| crystal | symmetry | functional | remark | ω<sub>max</sub>(Γ) [cm^-1] |
|---|---|---|---|---|
| Mg<sub>3</sub>HfAu<sub>4</sub> | P4/mmm, no. 123 | hybrid DFT (HSE06) | without LO-TO splitting | 261 |
| Hg<sub>2</sub>Zn<sub>3</sub>S<sub>2</sub>Te<sub>3</sub> | R3m, no. 160 | MACE-MPA-0 (machine-learned potential) | without LO-TO splitting | 263 |
| Ir<sub>3</sub>PtCu<sub>2</sub> | P4mm, no. 99 | SevenNet-l3i5 (machine-learned potential) | without LO-TO splitting | 235 |
| Pb<sub>3</sub>FeNb<sub>2</sub>O<sub>9</sub> | P-3m1, no. 164 | PET-OMat-S (machine-learned potential) | without LO-TO splitting | 787 |
| Hf<sub>2</sub>Te<sub>3</sub>SeCl<sub>4</sub> | Cm, no. 8 | SevenNet-l3i5+D3(BJ) (machine-learned potential) | without LO-TO splitting | 281 |
| AuCu2Hg | I-4m2 | hybrid DFT (HSE06) | without LO-TO splitting | 151 |
| MoCr<sub>4</sub>Ga | F-43m, no. 216 | PET-OMat-S (machine-learned potential) | without LO-TO splitting | 392 |
| Sc<sub>3</sub>ZrNi<sub>2</sub> | P4/mmm, no. 123 | MACE-MPA-0 (machine-learned potential) | without LO-TO splitting | 205 |